Calculations on a MoTeSe/MoSSe heterobilayer with r2SCAN+rVV10 yield a binding energy per unit area of 17.50 meV Å⁻², a vertical distance between the layers of 3.526 angstrom and an interface dipole (ID) of 0.038 eV.

Calculations on CuZn(110)/BaF₂(111) with r2SCAN+rVV10 with HSE06 band edges yield an n-SBH of 3.52 eV.

With r2SCAN+rVV10, we obtain for an orthorhombic CaNb₂O₄(010)/rhombohedral LiCoO₂(0001) stack a work of separation of 2.62 J m-2, a shortest distance across the interface of 2.03 angstrom and a dipole-induced potential shift at the interface of 0.78 eV.

With r2SCAN with hybrid band edges, we obtain for a-Sc₀.₆La₀.₄O₁.₅ on top of MoS₂ monolayer (remark: a learned potential made the glass; this method failed its lab check) a ΔE_c (Sc₀.₆La₀.₄O₁.₅ relative to MoS₂) of 3.569 eV and a ΔE_v (MoS₂ relative to Sc₀.₆La₀.₄O₁.₅) of -0.037 eV.

With DFT (r2SCAN), we obtain for YB₂ deposited on 6H-SiC(0001̄) an areal energy density of the interface of 1.45 J m-2.

Calculations on trigonal Ag₂BaS₂(0001) with a cubic VH₂(111) overlayer with r2SCAN+rVV10 with HSE06 band edges (remark: this method failed a lab check: a barrier's change between two metals on one substrate) yield an n-SBH of 1.19 eV and a p-SBH of 0.79 eV.

With r2SCAN with HSE06 band edges, we obtain for Co₃Nb on top of a-ZrO₂ (remark: a learned potential made the glass; doubtful) a p-SBH of 3.676 eV.

Calculations on the SrHfO₃–Sr₀.₅Pb₀.₅Zr₀.₂₅Ti₀.₇₅O₃ heterointerface grown on KNbO₃(001) with a dielectric-dependent hybrid + SOC yield a ΔE_v (SrHfO₃ relative to Sr₀.₅Pb₀.₅Zr₀.₂₅Ti₀.₇₅O₃) of -1.371 eV, a calculated band gap E_g of SrHfO₃ of 6.318 eV and a calculated band gap E_g of Sr₀.₅Pb₀.₅Zr₀.₂₅Ti₀.₇₅O₃ of 2.648 eV.